Simulation summary

The complex formed by an interstitial Na atom and Si-site Ga in alpha-quartz silica (charge +1, spin 1/2, about C1 symmetry, nucleus: Si with 4 O at 1.59 to 1.70 Å, 1.7 Å from the atom with the most spin) was studied in HSE06 (remark: HSE06, which gave the structure, may spread the hole too far; the isotropic part lacks core polarization), where its ²⁹Si isotropic hf coupling (A_xx + A_yy + A_zz)/3 equals 29.5 MHz and its ²⁹Si anisotropic hyperfine parameter b (with A∥ = a + 2b) equals -0.66 MHz.
The complex formed by Si-site Ti and C-site N in 4H-silicon carbide (4H polytype, charge 0, spin 1/2, on the hexagonal site of C and the quasi-cubic site of Si, about Cs symmetry, nucleus: Si with 4 C at 1.83 to 1.90 Å, 3.11 Å from the atom with the most spin, mean of 2 alike) was studied in PBEsol on HSE06 geometries (remark: rough, as it's sensitive to the k-mesh; the isotropic part lacks core polarization), where its ²⁹Si isotropic hf coupling (A_xx + A_yy + A_zz)/3 equals -46.5 MHz and its ²⁹Si anisotropic hyperfine parameter b (with A∥ = a + 2b) equals -1.44 MHz.
Within PBEsol on HSE06 geometries, Cu on Hf's site in HfSiO4 [I41/amd] (charge -1, spin 1, about C2v symmetry, nucleus: Si with 4 O at 1.61 to 1.63 Å, 2.67 Å from the atom with the most spin) (remark: the isotropic part lacks core polarization) is found to have a ²⁹Si isotropic hf coupling (A_xx + A_yy + A_zz)/3 of 8.75 MHz and a ²⁹Si anisotropic hyperfine parameter b (with A∥ = a + 2b) of 0.71 MHz.
W on Si's site in diamond cubic Si [Fd-3m] (charge -1, spin 1/2, about D2d symmetry, nucleus: Si with 4 Si at 2.35 to 2.36 Å, 7.71 Å from the atom with the most spin, mean of 4 alike) was studied in DD-PBE0 on HSE06 geometries (remark: the isotropic part lacks core polarization), where its ²⁹Si isotropic hf coupling (A_xx + A_yy + A_zz)/3 equals -3.09 MHz and its ²⁹Si anisotropic hyperfine parameter b (with A∥ = a + 2b) equals -0.18 MHz.
The complex formed by Hf-site Ti and Hf-site Si in monoclinic hafnia [P2_1/c] (charge -1, spin 1/2, about C1 symmetry, nucleus: Si with 4 O at 1.65 to 1.73 Å and 1 Ti at 2.83 Å, part of the defect, 2.83 Å from the atom with the most spin) was studied in HSE06 (remark: the isotropic part lacks core polarization), where its ²⁹Si isotropic hf coupling (A_xx + A_yy + A_zz)/3 equals -6.61 MHz and its ²⁹Si anisotropic hyperfine parameter b (with A∥ = a + 2b) equals -0.62 MHz.
C on Si's site next to Ti on Si's site in beta-Si3N4 [P63/m] (charge -1, spin 1/2, about Cs symmetry, nucleus: Si with 4 N at 1.67 to 1.75 Å, 3.01 Å from the atom with the most spin, mean of 2 alike) was studied in DD-PBE0 on HSE06 geometries (remark: the isotropic part lacks core polarization), where its ²⁹Si isotropic hf coupling (A_xx + A_yy + A_zz)/3 equals -17.6 MHz and its ²⁹Si anisotropic hyperfine parameter b (with A∥ = a + 2b) equals -1.40 MHz.
Within DD-PBE0 on HSE06 geometries, the complex formed by an interstitial H atom and B-site Si in cubic BN (boron nitride) [F-43m] (charge +1, spin 1/2, about C3v symmetry, nucleus: Si with 1 H at 1.63 Å and 4 N at 1.70 Å, part of the defect, 1.63 Å from the atom with the most spin) (remark: this charge is never the stable one; the isotropic part lacks core polarization) is found to have a ²⁹Si isotropic hf coupling (A_xx + A_yy + A_zz)/3 of 18.5 MHz and a ²⁹Si anisotropic hyperfine parameter b (with A∥ = a + 2b) of -8.24 MHz.
The complex formed by O-site N and O-site N in tetragonal ZrSiO4 (zirconium silicate) [I4_1/amd] (charge +1, spin 1/2, about C1 symmetry, nucleus: Si with 3 O at 1.60 to 1.61 Å and 1 N at 1.78 Å, 1.78 Å from the atom with the most spin) was studied in r2SCAN on HSE06 geometries (remark: a lower, rearranged state exists; the isotropic part lacks core polarization), where its ²⁹Si isotropic hf coupling (A_xx + A_yy + A_zz)/3 equals 22.3 MHz and its ²⁹Si anisotropic hyperfine parameter b (with A∥ = a + 2b) equals -0.58 MHz.
Within DD-PBE0 on HSE06 geometries, the complex formed by La-site Sr and La-site Si in A-lanthana (charge +1, spin 1/2, about C1 symmetry, nucleus: Si with 4 O at 1.65 to 1.67 Å, part of the defect, 3.4 Å from the atom with the most spin) (remark: a lower, rearranged state exists; the isotropic part lacks core polarization) is found to have a ²⁹Si isotropic hf coupling (A_xx + A_yy + A_zz)/3 of 2.76 MHz and a ²⁹Si anisotropic hyperfine parameter b (with A∥ = a + 2b) of -0.43 MHz.
Within DD-PBE0 on HSE06 geometries, Si-site Au in zinc-blende GeSi (an ordered alloy, charge +1, spin 1, about C1 symmetry, nucleus: Si with 4 Ge at 2.39 to 2.40 Å, 3.96 Å from the atom with the most spin) (remark: the ground state is unsure; the isotropic part lacks core polarization) is found to have a ²⁹Si isotropic hf coupling (A_xx + A_yy + A_zz)/3 of -4.06 MHz and a ²⁹Si anisotropic hyperfine parameter b (with A∥ = a + 2b) of -1.97 MHz.